Calculated properties

With transition-state theory on rev-vdW-DF2//r2SCAN+rVV10, we obtain for the reaction [C2H3O2]* + Hf(OiPr)4 → OiPr* + [C2H3O2]Hf(OiPr)3 (Hf(OiPr)4 = tetraisopropoxohafnium) at a full inhibitor layer of acetic acid (bound by AcOH + OH* → C2H3O2* + H2O; 3.4 per nm²), less one molecule per cell, on OH-terminated amorphous SiO2 (4.1 OH nm⁻²) (surface cell area 1.45 nm², p = 10 Pa) (remark: not checked against measurements; an unconfirmed saddle; one patch of a glass that a learned potential made; the slab has a lower form; with estimated vibrations) a base-10 logarithm of the unimolecular rate constant from the adsorbed state in s⁻¹ at 250 °C of 4.1.
With transition-state theory on HSE06-D3(BJ)//r2SCAN+rVV10, we obtain for the reaction [C5H7O2]* + MoCp2H2 → H* + [C5H7O2]MoH(C5H5)2 (MoCp2H2 = bis(cyclopentadienyl)dihydridomolybdenum) at a full inhibitor layer of acetylacetone (enol) (bound by Hacac + NH2* → C5H7O2* + NH3; 3.4 per nm²), less one molecule per cell, on amorphous Si3N4 with 4.3 NH2 and 4.3 NH per nm² (1.16 nm² cell, gas at 10 Pa) (remark: not checked against measurements; a higher saddle may lie on the way; a spectator ligand has slipped on or left its metal; an unconfirmed saddle; its edge-sharing tetrahedra may be unusually reactive; one patch of a glass that a learned potential made; the slab has a lower form; with estimated vibrations) a base-10 logarithm of the unimolecular rate constant from the adsorbed state in s⁻¹ at 250 °C of -35.1.
Calculations on the reaction Ru(dmbd)(CO)3 → Ru(dmbd)(CO)2* + CO* (Ru(dmbd)(CO)3 = tricarbonyl(2,3-dimethylbutadiene)ruthenium) at a full inhibitor layer of trimethoxy(propyl)silane (bound by Si(nPr)(OMe)3 → SiC6H15O3* + ½ H2; 1.9 per nm²) on clean ruthenium (0001) surface (surface cell area 1.57 nm², p = 10 Pa) with transition-state theory on rev-vdW-DF2//r2SCAN+rVV10 (remark: not checked against measurements; from a constrained structure, not a true saddle; the inhibitors move aside, over an unknown barrier; the top may be a constrained point on the way into the layer; with estimated vibrations) yield a base-10 logarithm of the unimolecular rate constant from the adsorbed state in s⁻¹ at 250 °C of -17.6.
With transition-state theory on optB88-vdW//r2SCAN+rVV10, we obtain for the reaction Mo(CO)6 → Mo(CO)5* + CO at a full inhibitor layer of hexafluoroacetylacetone (enol) (bound by Hhfac + OH* → C5HO2F6* + H2O; 2.7 per nm²) on OH-terminated amorphous Al2O3 (7.2 OH nm⁻²) (surface cell area 1.11 nm², p = 10 Pa) (remark: not checked against measurements; from a constrained structure, not a true saddle; one patch of a glass that a learned potential made; the slab has a lower form; with estimated vibrations) a base-10 logarithm of the unimolecular rate constant from the adsorbed state in s⁻¹ at 250 °C of -55.6.
With transition-state theory on HSE06-D3(BJ)//r2SCAN+rVV10, we obtain for the reaction C3H9Si* + H2O → C3H10OSi + H* at a full inhibitor layer of (diethylamino)trimethylsilane (bound by SiMe3(NEt2) + H* → SiC3H9* + C4H11N; 2.5 per nm²) on OH-terminated amorphous HfO2 (6.7 OH nm⁻²) (surface cell area 1.19 nm², p = 10 Pa) (remark: r2SCAN+rVV10 missed its lab check on layers' densities and losses; one patch of a glass that a learned potential made; with estimated vibrations) a base-10 logarithm of the unimolecular rate constant from the adsorbed state in s⁻¹ at 250 °C of -7.1.